r2SCAN+U run on goethite (FeO(OH)) [Pnma, No. 62] finished: phonon cut-off frequency ν_max = 3436 1/cm, highest long-wavelength LO phonon frequency ωLO = 3436 1/cm, mean vibrational frequency = 699 1/cm, first-moment Debye temperature = 1342 K, width of the largest phonon bandgap = 2292 1/cm, zero-point vibrational energy (ZPVE) = 130.1 meV/atom
r2SCAN meta-GGA run on SnTaO3 [C2, No. 5] (remark: may be too low, without LO-TO splitting) finished: phonon cut-off frequency ν_max = 802 1/cm
r2SCAN meta-GGA run on CuMg2O3 [C2/m, No. 12], for T = 600 K finished: lattice thermal conductivity (kL) = 7.7 W/(m·K), isotope-pure lattice thermal conductivity (LTC) = 7.8 W/(m·K), lattice thermal conductivity κL for 100 nm grains = 5.2 W/(m·K), phonon thermal diffusivity Dph = 1.9 mm²/s, ρc_v = 4.10 MJ/(m³ K), anharmonic phonon line width in % of frequency (heat-capacity-weighted average) = 4.3
r2SCAN + SOC run on Na2PdP2O7 [C2/c, No. 15], conduction-band electrons (remark: The electrons are so heavy that they may hop rather than move in bands, which the calculation assumes) finished: peak thermoelectric power factor per relaxation time at 300 K = 8.0 ×10¹⁰ W/(m K² s), peak thermoelectric power factor per relaxation time at 600 K = 7.9 ×10¹⁰ W/(m K² s), peak thermoelectric power factor per relaxation time at 900 K = 7.0 ×10¹⁰ W/(m K² s)